We ran rev-vdW-DF2 on Ni(CH2CHCH2)Cp adsorbed on Ni/Si-terminated NiSi(111) precovered with 2.6 N(CH3)2 per nm² (1.16 nm² cell) and found that its shortest bond from adsorbate Ni to surface Si is 2.20 Å, its shortest bond from adsorbate C to surface Si is 1.94 Å, its longest Ni-C bond length within the adsorbate is 2.13 Å and its longest C-C bond length within the adsorbate is 1.48 Å.

When NiCp adsorbed on Si-terminated NiSi2(111) precovered with 15.6 Ni per nm² (1.15 nm² cell) is calculated with rev-vdW-DF2, the shortest bond from adsorbate Ni to surface Si is 2.39 Å, the shortest bond from adsorbate Ni to surface Ni is 2.41 Å, the longest Ni-C bond length within the adsorbate is 2.19 Å and the longest C-C bond length within the adsorbate is 1.44 Å.